When an O atom (neighbours Zn at 2.00 Å (which has 3 O), In at 2.19 Å (6 O), In at 2.30 Å (5 O), In at 2.41 Å (5 O); 2.95 Å from the defect) at an O vacancy (charge +1; the missing O was bonded to 1 In and 2 Zn; nearest metals Zn at 2.1 Å, Zn at 2.2 Å, In at 2.2 Å, Zn at 3.5 Å and In at 5.0 Å) in low-density non-crystalline InGaZnO<sub>4</sub> (mass density 5.24 g/cm³) is calculated with r2SCAN (remark: not checked against measurements; a learned potential made the glass; this form is never the stable one in HSE06), the isotropic ¹⁷O hyperfine coupling is -119 MHz, the principal ¹⁷O hyperfine value (smallest in size) is -106 MHz, the principal ¹⁷O hyperfine value (middle in size) is -107 MHz and the principal ¹⁷O hyperfine value (largest in size) is -145 MHz.
When an O atom (neighbours Ga at 1.81 Å (which has 4 O), Zn at 1.88 Å (4 O), Ga at 1.88 Å (3 O); 2.51 Å from the defect) at an O vacancy holding one H (charge 0; as H on metal; the missing O was bonded to 2 Ga and 2 Zn; nearest metals Ga at 1.9 Å, Zn at 2.1 Å, Ga at 2.1 Å, Zn at 3.2 Å and Ga at 3.2 Å) in amorphous Ga-Zn mixed oxide with a molar Ga-to-Zn ratio of 2:1 is calculated with LAK on r2SCAN geometries (remark: not checked against measurements; a learned potential made the glass; this form is never the stable one in HSE06), the isotropic ¹⁷O hyperfine coupling is -23.8 MHz, the principal ¹⁷O hyperfine value (smallest in size) is -16.8 MHz, the principal ¹⁷O hyperfine value (middle in size) is -17.0 MHz and the principal ¹⁷O hyperfine value (largest in size) is -37.6 MHz.
When an O atom (neighbours Ga at 1.82 Å (which has 4 O), Zn at 1.92 Å (2 O), In at 2.07 Å (5 O); 3.2 Å from the defect) at an O vacancy (charge +1; the missing O was bonded to 1 Ga and 3 Zn; nearest metals Zn at 1.7 Å, Zn at 1.7 Å, Zn at 2.5 Å, Ga at 2.8 Å and Zn at 3.1 Å) in In-Ga-Zn oxide (amorphous, 1:3:6 metal atomic ratio) is calculated with LAK on r2SCAN geometries (remark: not checked against measurements; a learned potential made the glass; this form is never the stable one in HSE06), the isotropic ¹⁷O hyperfine coupling is -49.7 MHz, the principal ¹⁷O hyperfine value (smallest in size) is -41.9 MHz, the principal ¹⁷O hyperfine value (middle in size) is -42.2 MHz and the principal ¹⁷O hyperfine value (largest in size) is -65.1 MHz.
When an O atom (neighbours Zn at 1.86 Å (which has 3 O), Zn at 1.91 Å (4 O), Zn at 1.97 Å (4 O); 2.17 Å from the defect) at an O vacancy holding one H (charge 0; as H on metal; the missing O was bonded to 1 Ga and 3 Zn; nearest metals Ga at 1.7 Å, Zn at 2.2 Å, Zn at 2.3 Å, Zn at 2.7 Å and Zn at 3.3 Å) in amorphous Ga-Zn mixed oxide with a molar Ga-to-Zn ratio of 1:5 is calculated with r2SCAN (remark: not checked against measurements; a learned potential made the glass; it may ionize in a larger cell; this form is never the stable one in HSE06), the isotropic ¹⁷O hyperfine coupling is -37.6 MHz, the principal ¹⁷O hyperfine value (smallest in size) is -17.1 MHz, the principal ¹⁷O hyperfine value (middle in size) is -17.4 MHz and the principal ¹⁷O hyperfine value (largest in size) is -78.2 MHz.
We ran LAK on r2SCAN geometries on an O atom (neighbours In at 2.15 Å (which has 5 O), In at 2.18 Å (5 O), Zn at 2.21 Å (5 O), In at 2.32 Å (5 O), In at 2.58 Å (6 O); 2.78 Å from the defect) at an O vacancy (charge +1; the missing O was bonded to 2 In and 2 Zn; nearest metals Zn at 1.7 Å, In at 2.1 Å, In at 2.2 Å, Zn at 2.9 Å and Zn at 3.4 Å) in In-Ga-Zn oxide (amorphous, 5:1:3 metal atomic ratio) (remark: not checked against measurements; a learned potential made the glass; the structure isn't a minimum in HSE06; it may ionize in a larger cell; this form is never the stable one in HSE06) and found that its isotropic ¹⁷O hyperfine coupling is -47.7 MHz, its principal ¹⁷O hyperfine value (smallest in size) is -38.2 MHz, its principal ¹⁷O hyperfine value (middle in size) is -38.5 MHz and its principal ¹⁷O hyperfine value (largest in size) is -66.5 MHz.
When an O atom (neighbours In at 2.07 Å (which has 3 O), In at 2.09 Å (4 O), In at 2.20 Å (6 O); 2.14 Å from the defect) at an O vacancy (charge +1; the missing O was bonded to 2 In and 2 Zn; nearest metals In at 1.8 Å, Zn at 2.3 Å, Zn at 2.6 Å, In at 2.6 Å and Zn at 3.3 Å) in amorphous In-Zn mixed oxide with a molar In-to-Zn ratio of 2:1 is calculated with r2SCAN (remark: not checked against measurements; a learned potential made the glass; it may ionize in a larger cell; this form is never the stable one in HSE06), the isotropic ¹⁷O hyperfine coupling is -67.0 MHz, the principal ¹⁷O hyperfine value (smallest in size) is -52.0 MHz, the principal ¹⁷O hyperfine value (middle in size) is -53.0 MHz and the principal ¹⁷O hyperfine value (largest in size) is -98.0 MHz.
We ran r2SCAN on an O atom (neighbours Ga at 1.81 Å (which has 3 O), In at 2.07 Å (5 O), In at 2.17 Å (6 O); 2.75 Å from the defect) at an O vacancy (charge +1; the missing O was bonded to 2 Ga and 1 Zn; nearest metals Ga at 1.7 Å, Ga at 1.8 Å, Zn at 2.0 Å, Ga at 2.7 Å and Zn at 3.4 Å) in amorphous In-Ga-Zn oxide (In:Ga:Zn = 1:3:2) (remark: not checked against measurements; a learned potential made the glass; this form is never the stable one in HSE06) and found that its isotropic ¹⁷O hyperfine coupling is -30.0 MHz, its principal ¹⁷O hyperfine value (smallest in size) is -21.0 MHz, its principal ¹⁷O hyperfine value (middle in size) is -21.8 MHz and its principal ¹⁷O hyperfine value (largest in size) is -47.4 MHz.
We ran HSE06 on r2SCAN geometries on an O atom (neighbours Ga at 1.88 Å (which has 3 O), In at 2.10 Å (6 O), In at 2.24 Å (6 O); 3.44 Å from the defect) at an O vacancy (charge +1; the missing O was bonded to 1 In, 1 Ga and 1 Zn; nearest metals Ga at 1.9 Å, Zn at 2.0 Å, In at 2.9 Å, Ga at 3.1 Å and Ga at 3.2 Å) in In-Ga-Zn oxide (amorphous, 1:2:1 metal atomic ratio) (remark: not checked against measurements; a learned potential made the glass; this form is never the stable one in HSE06) and found that its isotropic ¹⁷O hyperfine coupling is -53.4 MHz, its principal ¹⁷O hyperfine value (smallest in size) is -39.5 MHz, its principal ¹⁷O hyperfine value (middle in size) is -39.8 MHz and its principal ¹⁷O hyperfine value (largest in size) is -80.8 MHz.